DFT results

When an O atom (bonded to 2 In and 1 Zn; 3.74 Å from the defect) at an O vacancy with one H 2.9 Å away (charge -1; as H on metal; the missing O was bonded to 1 In and 2 Ga; the metals nearest to the vacant site are Ga at 1.4 Å, Ga at 1.6 Å, In at 2.2 Å, Ga at 2.8 Å and Ga at 3.5 Å) in amorphous multicomponent oxide with In, Ga and Zn cations in a mole ratio of 2:3:1 is calculated with HSE06 on r²SCAN geometries (remark: such values missed their lab check; a learned potential made the glass; metals trap two of the electrons, and in HSE06 such forms are almost never as stable as charge +1), the quadrupole coupling C_Q of ¹⁷O is 3.59 MHz.
When polar o-Hf₀.₇₅Zr₀.₂₅O₂ with 6.25% of the cations replaced by Mg and 3.12% of the O sites left vacant as compensation (zero pressure, one Hf₂₃Zr₇Mg₂O₆₂ SQS) is calculated with r²SCAN+rVV10, the mean static permittivity (at fixed strain) is 21.6, the static permittivity along the long axis a (at fixed strain) is 18.9, the static permittivity along b (at fixed strain) is 22.4 and the static permittivity along the polar axis c (at fixed strain) is 23.5.
When the reaction Ti(CH3)2Cp2* → Ti(CH3)Cp2* + CH3* on Si-terminated C54-TiSi2(111) precovered with 2.8 (Cp) per nm² (periodic surface cell of 1.82 square nanometres) is calculated with rev-vdW-DF2 (remark: this method missed its lab check on clean surfaces' barriers; any barrier to entering the layer is left out; no saddle, and the path may rise further), the energy of the proposed path's top relative to the gas-phase reactant is -0.56 eV.
We ran ωB97M-V/SMD//B3LYP-D4 with no outer waters on the aqueous equilibrium [Zr(OH)4(H2O)2] + C6H15NO3 ⇌ [Zr(C6H12NO3)(OH)(H2O)] + 4 H2O (ligand, in any protonation state: triethanolamine) (remark: not checked against measurements, and ωB97M-V/SMD's mean absolute error on binding constants is 9.3 log units) and found that its log10 of the equilibrium constant at 25 °C is 7.3 and its standard Gibbs energy of reaction at 25 °C is -42.0 kJ/mol.
We ran PBEsol on a random distribution of Pd on the Al sublattice of Al (space group Fm-3m) (12.0 for every 100 atomic sites of the perfect crystal) and found that its typical distance from Pd to the nearest Pd is 3.03 Å, its typical distance from Pd to the nearest Al is 2.69 Å and its typical distance from Al to the nearest Al is 2.76 Å.
When the etch step (*Ge)2(*GeH)Si(OH) + HF(g) + HF(g) → (*Ge)2(*GeH)SiF + HF(g) + H2O(g) (HF replacing OH, with a second HF as the proton's relay) on Si0.5Ge0.5(100), with OH on each dimer's Si and H on its Ge, on alternate sides of the row (at the Si that starts bonded to O at 1.66, Ge at 2.39, Ge at 2.39 and Ge at 2.46 Å, whose 1.66 Å bond breaks, 1.22 nm² cell) is calculated with transition-state theory on r²SCAN+rVV10 (remark: this method missed its lab check on barriers; one random arrangement of the alloy), the log10 of the rate constant of crossing the barrier in s⁻¹ (from the adsorbed state, 25 °C) is -4.0, the log10 of the rate constant of crossing the barrier in s⁻¹ (from the adsorbed state, 250 °C) is 2.8 and the log10 of the rate constant of crossing the barrier in s⁻¹ (from the adsorbed state, 600 °C) is 6.4.
When the reaction OH* + HCOOH → O2CH* + H2O (surface group's replacement) on hydroxylated (0001) surface of wurtzite-type ZnO, bearing 5.6 bridging OH groups per square nanometre (1.08 nm² simulation cell) is calculated with r²SCAN+rVV10 (remark: the polar slab has an unscreened field; the product isn't quite the equation's), the length of the new Zn-O bond in the product is 1.99 Å.
When the point defect B(N) in zinc-blende BN (charge state +1, total spin 1/2, point group approx. Cs) is calculated with PBEsol on HSE06 geometries (remark: the ground state is unsure), the net spin on all the B atoms is 0.68 electrons and the net spin on all the N atoms is 0.32 electrons.
When the recoil ejection of Br from the surface of initially clean Mo(110) with 3.6 Br atoms added per nm² (4.458 eV primary knock-on atom Br in the topmost position, 3 Br–Mo bonds to the slab, directed along the normal toward vacuum, 0.84 nm² cell, 0 K, one simulation) is calculated with r²SCAN molecular dynamics, the force pulling the Br back (at 16.5 fs) is 1.84 eV/Å, the force pulling the Br back (at 35.34 fs) is 1.80 eV/Å, the force pulling the Br back (at 53.53 fs) is 1.48 eV/Å, the force pulling the Br back (at 79.4 fs) is 1.05 eV/Å, the force pulling the Br back (at 110.61 fs) is 0.59 eV/Å and the force pulling the Br back (at 140.23 fs) is 0.32 eV/Å.
When SiH2CH3 adsorbed on Ru/Si-terminated CsCl-type RuSi(110) precovered with 16.5 Ru per nm² (periodic surface cell of 0.97 square nanometres) is calculated with optB88-vdW//rev-vdW-DF2 (remark: the same calculation in rev-vdW-DF2 missed its lab check on clean surfaces; the program warned about an electronic state), the formation energy (against CH4(g), SiH4(g) and H2(g)) is -1.95 eV and the change in adsorption energy from the clean surface (positive if weaker) is -0.91 eV.
When Al(acac)(CH3)2 adsorbed on Al/Cu-terminated θ-CuAl2(101) (acac: acetylacetonate) is calculated with detailed balance with unit sticking on r²SCAN+rVV10//rev-vdW-DF2 (remark: the same calculation in rev-vdW-DF2 missed its lab check on binding energies), the log10 of the desorption rate constant in s⁻¹ (200 °C) is 6.3, the log10 of the desorption rate constant in s⁻¹ (300 °C) is 8.7 and the log10 of the desorption rate constant in s⁻¹ (400 °C) is 10.4.
We ran r²SCAN+rVV10 on rescaled rev-vdW-DF2 geometries on diffusion of N toward the bulk at the stepped Rh(211) surface (1.4 N/nm², most stable site at depth ≤ 2.15 Å → most stable site at 2.15–4.3 Å depth) (remark: not checked against measurements; the slab may have a lower magnetic state; not the effective barrier, as the route passes a lower minimum that would trap the atom) and found that its energy of the saddle point relative to the starting site (without zero-point energy) is 2.34 eV.
When a Zn atom (bonded to 5 O at 2.00 to 2.27 Å; bonded to the added O; 5.8 Å into the amorphous InGa3Zn2O8 from the interface) at interstitial O (charge 0; 6.4 Å into the amorphous InGa3Zn2O8 from the interface) in a stack of a-Al₂O₃ on a-InGa₃Zn₂O₈ is calculated with HSE06 ΔSCF (remark: atoms' shifts narrowly missed their lab check; one small model of the interface; includes a wider rearrangement of the stack; atoms move off their sites), the core-level Zn 2p binding-energy shift (relative to the same atom without the defect) is -0.11 eV.
We ran r²SCAN+rVV10 on the reaction O-Co(C5H5)* + NH3 → O-Co(NH2)* + CpH (co-reactant's ligand exchange; following O-H* + CoCp2 → O-Co(C5H5)* + CpH; the grafted Co is bonded to one O and one OH of the surface) on α-cristobalite SiO2(101) with 4.9 single silanols per nm² (1.63 nm² cell) (remark: the reference surface isn't in its lowest form) and found that its Bader charge of the reacting O atom at the transition state is -1.56 e, its Bader charge of the reacting Co atom at the transition state is 1.09 e and its Bader charge of the reacting N atom at the transition state is -1.14 e.
When the point defect Mo(Al) in wurtzite AlN (space group P6₃mc) (charge +1, spin 1, about C3v symmetry, nucleus: Al with 4 N at 1.87 to 1.91 Å, 3.18 Å from the atom with the most spin, mean of 6 alike) is calculated with HSE06 (remark: the isotropic part lacks core polarization), the principal ²⁷Al hyperfine value (smallest in size) is 8.63 MHz, the principal ²⁷Al hyperfine value (middle in size) is 8.93 MHz and the principal ²⁷Al hyperfine value (largest in size) is 11.8 MHz.
When atomic Si adsorbed on Si-terminated NbSi2(10-12) precovered with 13.7 Si per nm² (1.53 nm² cell) is calculated with rev-vdW-DF2 (remark: the surface itself rearranges; the layer has a lower arrangement that the search missed), the shortest bond from adsorbate Si to surface Si is 2.40 Å.